- GaTe, two-dimensional structure, in-plane uniaxial ε = +3%, ⊥ shortest lattice translation: HSE06@PBE CBM depth below vacuum 3.78 eV
- Ga₃Se₂S, two-dimensional structure: r2SCAN CBM depth below vacuum 3.77 eV
- ordered InTe₀.₂₅S₀.₇₅, two-dimensional structure, +2% in-plane biaxial strain: PBE (remark: doubtful) CBM depth below vacuum 3.92 eV
- InSbSeTe₂, two-dimensional structure: HSE06@PBE (remark: doubtful) CBM depth below vacuum 4.11 eV
- ordered HfSnTe₀.₅S₁.₅Se₂, two-dimensional structure, +2% in-plane biaxial strain: HSE06@PBE CBM depth below vacuum 5.55 eV
- ordered Hf₀.₇₅Zr₀.₂₅Se₂, two-dimensional structure, ε_xx = +6%, other strain components zero, x ∥ shortest lattice vector: PBEsol CBM depth below vacuum 5.10 eV
- ZrS₂, two-dimensional structure, uniaxial strain of +1% parallel to the shortest primitive vector: HSE06 CBM depth below vacuum 4.96 eV
- WSeTe, two-dimensional structure, -1.2% in-plane biaxial strain: HSE06@PBE CBM depth below vacuum 3.08 eV
- In₆TeS₅, two-dimensional structure: r2SCAN+rVV10 (remark: doubtful) CBM depth below vacuum 4.21 eV
- PbBi2Se4, sheet, +2% uniaxial strain in its plane, at right angles to a shortest lattice vector: SCAN CBM depth below vacuum 5.13 eV
- Sc₂ZnSe₄, two-dimensional structure: r2SCAN CBM depth below vacuum 4.24 eV
- Ge₂PtS₃Se₃, two-dimensional structure, keeping the Sn₂PtS₃Se₃ lattice: r2SCAN (remark: doubtful) CBM depth below vacuum 5.11 eV
- HfSn2S5Se, sheet, +2.4% biaxial strain in its plane: PBE0@PBE CBM depth below vacuum 5.05 eV
- InBi₂Sb₃S₉, two-dimensional structure: HSE06@PBE (remark: doubtful) CBM depth below vacuum 4.65 eV
- ZnSnSSe, two-dimensional structure: HSEsol (remark: doubtful) CBM depth below vacuum 4.59 eV
- ordered Ge₀.₅Sn₀.₅I₂, two-dimensional structure: r2SCAN CBM depth below vacuum 3.88 eV